LC-ωPBE predicts that ordered Ge0.125Si0.875 (#8) (-0.8% biaxial strain in the (001) plane) has a minimum optical phonon frequency ω_min at the Γ point (imaginary modes negative) of 108.4 cm-1.
B3PW91 predicts that AlIrHfMg (#216) has a strong-absorption onset (α = 10 μm⁻¹) of 2.700 eV, a reflectance R at λ = 589 nm of 39.13 %, a refractive index at 589 nm of 4.341, an optical extinction coefficient at a wavelength of 589 nm of 0.000, a refractive index at 193 nm of 2.030 and an optical extinction coefficient at a wavelength of 193 nm of 3.344.
PBEsol gives BiTi2 (#139) (+1% biaxial strain in the (100) plane) a minimum optical phonon frequency ω_min at the Γ point (imaginary modes negative) of 64.90 cm-1.
LDA (VWN) predicts that Ga2AgGe5 (#69) has a density of electronic states g(E) within roughly 0.2 eV on either side of the Fermi level of 0.382 states/eV per atom.
HSE12s predicts that HgSrF4 (#123) has a strong-absorption onset (α = 10 μm⁻¹) of 5.998 eV, a reflectance R at λ = 589 nm of 4.810 %, a refractive index at 589 nm of 1.562, an optical extinction coefficient at a wavelength of 589 nm of 0.000, a refractive index at 193 nm of 1.847 and an optical extinction coefficient at a wavelength of 193 nm of 0.254.
optB88-vdW gives BaMgAl3 (I-4m2) (+2% uniaxial strain along [100]) a density of electronic states g(E) within roughly 0.2 eV on either side of the Fermi level of 0.374 states/eV per atom, a strain-induced change in total energy of 2.178 meV per atom and a stress along the uniaxial loading direction (positive for tension) of 1.337 GPa.
PET-OMAD-S (machine-learned potential) gives InAgZr2 (#65) a B0 of 101 GPa.
HSE06 gives CrMn2Pt (P4/mmm) (remark: doubtful) a density of electronic states g(E) within roughly 0.2 eV on either side of the Fermi level of 0.187 states/eV per atom, a near-EF spin polarization of -53.24 % and a largest single-site spin moment (m_max) of 3.775 μB.
HSE06 gives zirconium germanate (#20) (on the lattice of TiGeO4) a theoretical minimum direct band gap of 6.394 eV.
LDA predicts that PdFe3C (#221) has a density of electronic states g(E) within roughly 0.2 eV on either side of the Fermi level of 1.145 states/eV per atom, a near-EF spin polarization of -44.59 % and a largest single-site spin moment (m_max) of 1.991 μB.
PET-OMAD-S (machine-learned potential) predicts that Mo3Nb (Cmcm) has a ΔHf of -0.07 eV/atom.
AM05 predicts that sodium hexafluoroniobate (#225) has a ΔHf of -3.18 eV/atom.
LDA predicts that CuRbS (#194) has a theoretical minimum direct band gap of 0.459 eV.
r2SCAN+rVV10 predicts that WAu2S4 (#121) has a ΔHf of -0.29 eV/atom.
r2SCAN predicts that GaV4SiC2 (#187) has a minimum optical phonon frequency ω_min at the Γ point (imaginary modes negative) of 114.3 cm-1.
rev-vdW-DF2 predicts that AlMg3 (#69) has a mean atomic volume of 20.9 Å³/atom.